Calculated properties

* CGeNbSn (space group #156): r2SCAN+rVV10 density of states within about 0.4 eV of the Fermi level 0.602 states/eV per atom
* S2Sn, freestanding sheet, two monolayers in the same orientation, sulfur above sulfur: HSEsol electron affinity 5.13 eV
* As4Mg3Sb2 (space group #215): PBEsol formation energy -0.10 eV/atom
* Bi2S3, freestanding sheet, 2L, θ = 180°, S atop S: HSE06+D3(BJ) electron affinity 5.12 eV